Relaxed structures from a DFT study of these cases:
- a 2-atom Bi cluster on Ru(0001), with a quarter layer of O in hcp hollows (2×2)
- a single Bi adatom on Ru(0001), with a quarter layer of O in hcp hollows (2×2)
- a 3-atom Bi cluster on Ru(0001), with a quarter layer of O in hcp hollows (2×2)
- a 4-atom Bi cluster on Ru(0001), with a quarter layer of O in hcp hollows (2×2)
- a 5-atom Bi cluster on Ru(0001), with a quarter layer of O in hcp hollows (2×2)
- a 6-atom Bi cluster on Ru(0001), with a quarter layer of O in hcp hollows (2×2)

They can include metastable forms and reference structures, such as a clean host or a free molecule. Learned potentials proposed many of the starting structures, and made any amorphous part.

A slab (BiO4Ru64), relaxed in RPBE with the first 32 atoms held:
69
Lattice="10.788 0 0 -5.394 9.3427 0 0 0 26" pbc="T T F"
Ru -0.004 1.56 2
Ru 2.693 1.56 2
Ru 5.39 1.56 2
Ru 8.087 1.56 2
Ru -1.353 3.896 2
Ru 1.344 3.896 2
Ru 4.041 3.896 2
Ru 6.738 3.896 2
Ru -2.701 6.231 2
Ru -0.004 6.231 2
Ru 2.693 6.231 2
Ru 5.39 6.231 2
Ru -4.05 8.567 2
Ru -1.353 8.567 2
Ru 1.344 8.567 2
Ru 4.041 8.567 2
Ru 1.344 0.781 4.126
Ru 4.041 0.781 4.126
Ru 6.738 0.781 4.126
Ru 9.435 0.781 4.126
Ru -0.004 3.117 4.126
Ru 2.693 3.117 4.126
Ru 5.39 3.117 4.126
Ru 8.087 3.117 4.126
Ru -1.353 5.453 4.126
Ru 1.344 5.453 4.126
Ru 4.041 5.453 4.126
Ru 6.738 5.453 4.126
Ru -2.701 7.788 4.126
Ru -0.004 7.788 4.126
Ru 2.693 7.788 4.126
Ru 5.39 7.788 4.126
Ru 5.39 1.554 6.244
Ru -2.696 6.234 6.244
Ru 2.688 6.234 6.245
Ru 2.693 1.54 6.322
Ru 8.086 1.54 6.322
Ru -0.004 1.56 6.257
Ru -1.336 3.905 6.322
Ru 1.327 3.906 6.322
Ru 4.058 3.905 6.333
Ru 6.722 3.905 6.333
Ru -0.004 6.206 6.318
Ru 5.39 6.212 6.333
Ru -4.032 8.576 6.322
Ru -1.375 8.58 6.318
Ru 1.366 8.579 6.318
Ru 4.024 8.576 6.322
Ru 2.69 3.115 8.375
Ru 8.09 3.115 8.375
Ru -0.004 7.788 8.354
Ru 5.39 7.792 8.375
Ru 1.419 0.738 8.464
Ru 3.967 0.738 8.461
Ru 6.812 0.738 8.461
Ru 9.361 0.738 8.464
Ru 5.39 3.147 8.515
Ru -0.004 3.203 8.464
Ru -1.278 5.41 8.461
Ru 1.27 5.41 8.461
Ru 4.068 5.437 8.515
Ru 6.712 5.438 8.515
Ru -2.701 7.874 8.461
Ru 2.692 7.874 8.461
O -0.004 1.56 9.647
O 5.39 1.444 9.68
O -2.601 6.289 9.68
O 2.593 6.289 9.68
Bi 5.39 4.674 10.796
